A Ta atom (bonded to 1 O at 2.02 Å and 5 N at 2.06 to 2.22 Å; bonded to the added O; 2.3 Å into the electrode from the electrode's outer plane) at interstitial O (3.4 Å into the electrode from the electrode's outer plane) in a stack of TaN(001)/m-HfO2(001)/TaN(001) stack was studied in LAK ΔSCF on r2SCAN geometries (remark: atoms' shifts narrowly missed their lab check; one small model of the interface; the stack has a lower, rebuilt form; includes a wider rearrangement of the stack), where its Ta 4f chemical shift relative to the same atom in the absence of the defect equals 0.77 eV.